Simulation summary

[binary-encounter-Bethe (BEB) theory on G0W0 levels//ωB97X-D3(BJ)] gaseous TaH5, name: tantalum pentahydride (remark: not checked against measurements): total electron-impact ionization cross section at 12 eV = 0.230 Å², total electron-impact ionization cross section at 15 eV = 1.70 Å², total electron-impact ionization cross section at 20 eV = 3.93 Å², total electron-impact ionization cross section at 30 eV = 6.35 Å², total electron-impact ionization cross section at 50 eV = 7.71 Å², total electron-impact ionization cross section at 70 eV = 7.78 Å²
[binary-encounter-Bethe (BEB) theory on G0W0 levels//ωB97X-D3(BJ)] gaseous RuO3F, name: fluorotrioxoruthenium (remark: not checked against measurements): total electron-impact ionization cross section at 12 eV = 0.0363 Å², total electron-impact ionization cross section at 15 eV = 0.449 Å², total electron-impact ionization cross section at 20 eV = 2.13 Å², total electron-impact ionization cross section at 30 eV = 5.12 Å², total electron-impact ionization cross section at 50 eV = 8.22 Å², total electron-impact ionization cross section at 70 eV = 9.40 Å²
[binary-encounter-Bethe (BEB) theory on G0W0 levels//ωB97X-D3(BJ)] gaseous GaH3(PH3), name: trihydrido(phosphine)gallium (remark: not checked against measurements): total electron-impact ionization cross section at 12 eV = 0.565 Å², total electron-impact ionization cross section at 15 eV = 1.77 Å², total electron-impact ionization cross section at 20 eV = 4.16 Å², total electron-impact ionization cross section at 30 eV = 7.18 Å², total electron-impact ionization cross section at 50 eV = 9.27 Å², total electron-impact ionization cross section at 70 eV = 9.49 Å²
[binary-encounter-Bethe (BEB) theory on G0W0 levels//ωB97X-D3(BJ)] gaseous WOCl4(C2H4), name: tetrachloro(ethylene)oxotungsten (remark: not checked against measurements): total electron-impact ionization cross section at 12 eV = 0.348 Å², total electron-impact ionization cross section at 15 eV = 3.06 Å², total electron-impact ionization cross section at 20 eV = 9.02 Å², total electron-impact ionization cross section at 30 eV = 17.1 Å², total electron-impact ionization cross section at 50 eV = 23.6 Å², total electron-impact ionization cross section at 70 eV = 24.9 Å²
[binary-encounter-Bethe (BEB) theory on G0W0 levels//ωB97X-D3(BJ)] gaseous InCl3(PH3), name: trichloro(phosphine)indium (remark: not checked against measurements): total electron-impact ionization cross section at 12 eV = 0.442 Å², total electron-impact ionization cross section at 15 eV = 3.13 Å², total electron-impact ionization cross section at 20 eV = 7.73 Å², total electron-impact ionization cross section at 30 eV = 13.7 Å², total electron-impact ionization cross section at 50 eV = 18.3 Å², total electron-impact ionization cross section at 70 eV = 19.0 Å²
[binary-encounter-Bethe (BEB) theory on Hartree-Fock orbitals with an ωB97M-V threshold] gaseous SiCl3(OAc), name: (acetato)trichlorosilane (remark: not checked against measurements): total electron-impact ionization cross section at 12 eV = 0.0851 Å²
[binary-encounter-Bethe (BEB) theory on Hartree-Fock orbitals with an ωB97M-V threshold] gaseous RhMeF2, name: difluoro(methyl)rhodium (remark: not checked against measurements): total electron-impact ionization cross section at 12 eV = 0.0655 Å², total electron-impact ionization cross section at 15 eV = 0.333 Å²
[binary-encounter-Bethe (BEB) theory on G0W0 levels//ωB97X-D3(BJ)] gaseous CuCl2, name: copper dichloride (remark: not checked against measurements): total electron-impact ionization cross section at 12 eV = 0.0602 Å², total electron-impact ionization cross section at 15 eV = 1.21 Å², total electron-impact ionization cross section at 20 eV = 3.36 Å², total electron-impact ionization cross section at 30 eV = 6.24 Å², total electron-impact ionization cross section at 50 eV = 8.75 Å², total electron-impact ionization cross section at 70 eV = 9.40 Å²
[binary-encounter-Bethe (BEB) theory on G0W0 levels//ωB97X-D3(BJ)] gaseous Zn(CH2SiMe3)Cl, name: chloro(trimethylsilylmethyl)zinc (remark: not checked against measurements): total electron-impact ionization cross section at 12 eV = 0.637 Å², total electron-impact ionization cross section at 15 eV = 3.06 Å², total electron-impact ionization cross section at 20 eV = 8.26 Å², total electron-impact ionization cross section at 30 eV = 15.5 Å², total electron-impact ionization cross section at 50 eV = 21.1 Å², total electron-impact ionization cross section at 70 eV = 22.1 Å²
[binary-encounter-Bethe (BEB) theory on G0W0 levels//ωB97X-D3(BJ)] gaseous BuPO3H2, name: butylphosphonic acid (remark: not checked against measurements): total electron-impact ionization cross section at 12 eV = 0.127 Å², total electron-impact ionization cross section at 15 eV = 1.65 Å², total electron-impact ionization cross section at 20 eV = 5.66 Å², total electron-impact ionization cross section at 30 eV = 12.0 Å², total electron-impact ionization cross section at 50 eV = 17.8 Å², total electron-impact ionization cross section at 70 eV = 19.3 Å²
[binary-encounter-Bethe (BEB) theory on G0W0 levels//ωB97X-D3(BJ)] gaseous SnMe3(OSiH3), name: trimethyl(siloxo)tin (remark: not checked against measurements): total electron-impact ionization cross section at 12 eV = 0.577 Å², total electron-impact ionization cross section at 15 eV = 2.55 Å², total electron-impact ionization cross section at 20 eV = 7.33 Å², total electron-impact ionization cross section at 30 eV = 13.8 Å², total electron-impact ionization cross section at 50 eV = 18.7 Å², total electron-impact ionization cross section at 70 eV = 19.5 Å²
[binary-encounter-Bethe (BEB) theory on G0W0 levels//ωB97X-D3(BJ)] gaseous TaF4(OSiMe3), name: tetrafluoro(trimethylsiloxo)tantalum (remark: not checked against measurements): total electron-impact ionization cross section at 12 eV = 0.0887 Å², total electron-impact ionization cross section at 15 eV = 0.942 Å², total electron-impact ionization cross section at 20 eV = 5.14 Å², total electron-impact ionization cross section at 30 eV = 12.1 Å², total electron-impact ionization cross section at 50 eV = 18.7 Å², total electron-impact ionization cross section at 70 eV = 20.9 Å²
[binary-encounter-Bethe (BEB) theory on G0W0 levels//ωB97X-D3(BJ)] gaseous SiO(OH)2, name: dihydroxooxosilicon (remark: not checked against measurements): total electron-impact ionization cross section at 12 eV = 0.0849 Å², total electron-impact ionization cross section at 15 eV = 0.659 Å², total electron-impact ionization cross section at 20 eV = 2.21 Å², total electron-impact ionization cross section at 30 eV = 4.70 Å², total electron-impact ionization cross section at 50 eV = 7.13 Å², total electron-impact ionization cross section at 70 eV = 7.93 Å²
[binary-encounter-Bethe (BEB) theory on G0W0 levels//ωB97X-D3(BJ)] gaseous SiF2(NH2)2, name: diaminodifluorosilane (remark: not checked against measurements): total electron-impact ionization cross section at 12 eV = 0.174 Å², total electron-impact ionization cross section at 15 eV = 0.716 Å², total electron-impact ionization cross section at 20 eV = 2.38 Å², total electron-impact ionization cross section at 30 eV = 5.51 Å², total electron-impact ionization cross section at 50 eV = 8.62 Å², total electron-impact ionization cross section at 70 eV = 9.68 Å²
[binary-encounter-Bethe (BEB) theory on G0W0 levels//ωB97X-D3(BJ)] gaseous HfF4(py), name: tetrafluoro(pyridine)hafnium (remark: not checked against measurements): total electron-impact ionization cross section at 12 eV = 0.179 Å², total electron-impact ionization cross section at 15 eV = 1.18 Å², total electron-impact ionization cross section at 20 eV = 5.04 Å², total electron-impact ionization cross section at 30 eV = 11.5 Å², total electron-impact ionization cross section at 50 eV = 17.8 Å², total electron-impact ionization cross section at 70 eV = 20.0 Å²
[binary-encounter-Bethe (BEB) theory on G0W0 levels//ωB97X-D3(BJ)] gaseous SiF2BrI, name: bromodifluoroiodosilane (remark: not checked against measurements): total electron-impact ionization cross section at 12 eV = 0.426 Å², total electron-impact ionization cross section at 15 eV = 2.20 Å², total electron-impact ionization cross section at 20 eV = 5.16 Å², total electron-impact ionization cross section at 30 eV = 9.38 Å², total electron-impact ionization cross section at 50 eV = 12.6 Å², total electron-impact ionization cross section at 70 eV = 13.2 Å²
[binary-encounter-Bethe (BEB) theory on G0W0 levels//ωB97X-D3(BJ)] gaseous SiF4(NMe3), name: tetrafluoro(trimethylamine)silicon (remark: not checked against measurements): total electron-impact ionization cross section at 12 eV = 0.0237 Å², total electron-impact ionization cross section at 15 eV = 0.422 Å², total electron-impact ionization cross section at 20 eV = 3.29 Å², total electron-impact ionization cross section at 30 eV = 8.93 Å², total electron-impact ionization cross section at 50 eV = 14.6 Å², total electron-impact ionization cross section at 70 eV = 16.6 Å²
[binary-encounter-Bethe (BEB) theory on G0W0 levels//ωB97X-D3(BJ)] gaseous InH3(OH2), name: aquatrihydridoindium (remark: not checked against measurements): total electron-impact ionization cross section at 12 eV = 0.649 Å², total electron-impact ionization cross section at 15 eV = 1.71 Å², total electron-impact ionization cross section at 20 eV = 3.42 Å², total electron-impact ionization cross section at 30 eV = 5.80 Å², total electron-impact ionization cross section at 50 eV = 7.83 Å², total electron-impact ionization cross section at 70 eV = 8.29 Å²
[binary-encounter-Bethe (BEB) theory on G0W0 levels//ωB97X-D3(BJ)] gaseous SiMe3(OAc), name: (acetato)trimethylsilane (remark: not checked against measurements): total electron-impact ionization cross section at 12 eV = 0.312 Å², total electron-impact ionization cross section at 15 eV = 1.86 Å², total electron-impact ionization cross section at 20 eV = 6.44 Å², total electron-impact ionization cross section at 30 eV = 13.3 Å², total electron-impact ionization cross section at 50 eV = 19.0 Å², total electron-impact ionization cross section at 70 eV = 20.4 Å²